DFT results

## Li2Ga7 (space group R3m), temperature: 300
Boltzmann equation in the hybrid HSE06 results
remark: k-mesh untested
directionally averaged HSE06 κL at 300 K: 1.41 W/m-K
HSE06-BTE phonon thermal conductivity at 300 K, minimised over all directions: 1.40 W/m-K
highest-to-lowest directional ratio of lattice thermal conductivity κl at 300 K obtained by solving the BTE with HSE06: 1.01

## DyAgHg (space group P63/mmc)
Meep, on r2SCAN results
wire grid polarizer contrast ratio at 193 nm: 10.5 dB
WGP transmission T (λ = 193 nm): 25 %

## hexagonal ZrPt3
r²SCAN results
heat of formation: -1.12 eV per atom
measured: formation enthalpy -552 kJ/mol (298 K)

## benjaminite (Ag3Bi7S12)
r2SCAN+rVV10, without spin-orbit coupling, averaged at 300 K, over all directions results
average hole effective mass: 0.67 mₑ

## A15 Nb3Ge (space group Pm-3n)
r²SCAN results
volumetric mass density: 8.56 g cm⁻³
formation energy ΔEcp relative to the most competing phases: 50 meV per atom
energy of cohesion: 6.13 eV per atom
density of states at the Fermi energy: 1.34 per eV per atom
measured: density 8.47 g/cm³ (β-W type, X-ray density)

## Rb4RuO5 (space group C2)
r²SCAN results
mean atomic volume: 20.4 Å3/atom

## Rb2Ge2S5 (space group C2/c)
r2SCANh results
remark: without LO-TO splitting
highest optical phonon frequency at Γ: 480 cm⁻¹

## Sc4As2O9 (space group P1)
r2SCANh results
remark: without LO-TO splitting
highest optical phonon frequency at Γ: 777 cm⁻¹